DFT results

| Crystal | Symmetry | Functional | Heat of formation [eV atom⁻¹] |
|---|---|---|---|
| YbNiSn | Pnma | r2SCAN+rVV10 | -0.6 |
| LiSc4O5 | I4/m | DFT (r2SCAN) | -3.2 |
| monoclinic AgBi₄S₇ (silver bismuth sulfide) | No. 8 | r2SCAN+rVV10 | -0.4 |
| cubic Ni₂₀Sn₃B₆ (nickel tin boride) | No. 225 | DFT (r2SCAN) | -0.3 |
| Th2ScGa2 | P4/mbm | DFT (r2SCAN) | -0.6 |
| monoclinic Ag₂ZnSiSe₃S | No. 8 | HSE06+D3 | -0.5 |
| monoclinic Bi₂InO₄F | No. 12 | DFT (r2SCAN) | -1.7 |
| rhombohedral CaSc₂Cu₉ intermetallic | No. 166 | DFT (r2SCAN) | -0.2 |